First-principles data

crystal & symmetry & system & method & remark & isotropic HFC of ⁸⁷Sr [MHz] & ⁸⁷Sr anisotropic hyperfine coupling b (A∥ = a + 2b) [MHz] \\
\hline
HfZrO4 & Pc & Sr on Hf's site next to Ta on Hf's site, polar orthorhombic phase, Hf and Zr in alternate (001) planes, charge 0, spin 1/2, about C1 symmetry, nucleus: Sr with 8 O at 2.32 to 3.05 Å, part of the defect, 2.33 Å from the atom with the most spin & r²SCAN on HSE06 geometries & this charge is never the stable one; the isotropic part lacks core polarization & -24.3 & -6.93 \\
tetragonal O$_{3}$SrTi & I4/mcm & complex of fluorine at the oxygen position and magnesium at the titanium position, charge 0, spin 1/2, on the O site with 4 Sr and 2 Ti at a mean 2.49 Å, about C1 symmetry, nucleus: Sr with 11 O at 2.61 to 2.92 Å and 1 F at 2.97 Å, 2.72 Å from the atom with the most spin & r²SCAN on HSE06 geometries & this charge is never the stable one; some of the distortion may be the host's own; the isotropic part lacks core polarization & 3.78 & -0.28 \\
monoclinic HfO$_{2}$ & - & complex of strontium at the hafnium position and zirconium at the hafnium position, charge -1, spin 1/2, about C1 symmetry, nucleus: Sr with 7 O at 2.28 to 2.48 Å, part of the defect, 2.37 Å from the atom with the most spin & PBEsol on HSE06 geometries & the isotropic part lacks core polarization & -13.4 & -5.99 \\